DFT results

At the rev-vdW-DF2 level, the band of the Si-O stretch of OH bonded to In and Si (one mode per cell) at the reacting site after the step O-SiMe3* + InMe3 → O-InMe2* + SiMe4 (earlier: SiMe3(NMe2) binds at O-H and loses NMe2 as HNMe2) on α-cristobalite SiO$_{2}$(101) with a single-silanol density of 4.9 nm⁻² (cell area 1.6 nm²) (remark: such values missed their lab check in r2SCAN+rVV10; the product may have lower forms) shows a harmonic frequency of 831 cm-1.

According to rev-vdW-DF2, the band of the Si-H stretch of SiH2 bonded to two O (the higher in wavenumber of 2 such; one mode per cell) at the reacting site after the step O-H* + O-SiH3* → (O)2SiH2* + H2 (earlier: SiH3(NiPr2) binds at O-H and loses NiPr2 as HNiPr2) on InGaZnO$_{4}$ (amorphous, surface OH: 6.9 nm⁻²) (cell area 1.2 nm²) (remark: such values missed their lab check in r2SCAN+rVV10; one small patch, and a learned potential made the glass; the product may have lower forms) has a harmonic frequency of 2147 cm-1.

At the r2SCAN+rVV10 level, the band of the Si-N stretch of NH2 bonded to Si (mixed with the motion of the slab's own bonds; one mode per cell) at the reacting site before the step N-H* + B2H6 → N-B2H5* + H2 on β-Si$_{3}$N$_{4}$(0001) surface terminated with 6.0 NH$_{2}$ and 6.0 NH per nm² (cell area 1.5 nm²) (remark: such values missed their lab check in r2SCAN+rVV10) shows a harmonic frequency of 839 cm-1 and a harmonic vibrational frequency upon H-to-D isotopic substitution of 798 cm-1.

At the rev-vdW-DF2 level, the band of the Si-H stretch of SiH bonded to Ge and two Si (one mode per cell) at the reacting site after the step SiH2Cl2(g) → SiH2Cl* + Cl* (at two bonded surface atoms (bare Si and bare Ge)) on otherwise hydrogen-covered silicon (110) face (cell area 1.3 nm²) (remark: the product may have lower forms) shows a harmonic frequency of 2075 cm-1.

According to HSE06 at r2SCAN's lattice, a defect pair of hydrogen in an interstitial position and zirconium substituting for lanthanum in hexagonal lanthanum oxide (charge 0, C1 but nearly Cs symmetry, local vibrational mode: the 2nd highest of 5) (remark: the structure may be metastable in r2SCAN) has a harmonic frequency calculated in the 70-atom host supercell with one k-point of 946 cm-1.